1. F2H4K3Na3 (Cm, monoclinic): r2SCAN+D3(BJ) hole mass (harmonic mean over directions) 5.627 m_e
2. GaLaPd2 (R-3m, rhombohedral): DFT (PBEsol) density of states within about 0.2 eV of the Fermi level 0.520 states/eV per atom, mean Fermi velocity 5.515 10⁵ m/s, shear modulus (Hill average) 31.65 GPa, Young's modulus (Hill average) 85.43 GPa, elastic constant C11 159.6 GPa, elastic constant C12 79.66 GPa
3. AlGa5N2Sb4 (P3m1, trigonal): PET-OMat-S (machine-learned potential) volume 24 Å³/atom
4. Ca3MgO4 (Cmmm), +1.6% uniaxial strain along [001], other dimensions held: DFT (r2SCAN) lowest optical phonon at the zone centre (negative if imaginary) 104.3 cm⁻¹, mean electronic relative permittivity 3.477, long-wavelength refractive index (mean over directions) 1.865
5. Ag2CaGeS4 (I222, orthorhombic), -0.75% uniaxial deformation along [100]: DFT (r2SCAN) volume 22 Å³/atom
6. AuCsKP (Ama2, orthorhombic), cell parameters taken from RbKAuP: DFT (r2SCAN) (remark: without LO-TO splitting) highest zone-center phonon 320 cm-1
7. ordered AgTe0.5S0.5 (Cmc21, orthorhombic): DFT (LDA) volume 23 Å³/atom
8. zinc-blende ZnS (F-43m), +6.75% shear strain between [110] and [001]: hybrid DFT (HSE06) calculated band gap 3.1 eV [experiment: unstrained ZnS (β, F-43m): band gap 3.54 eV (300 K)]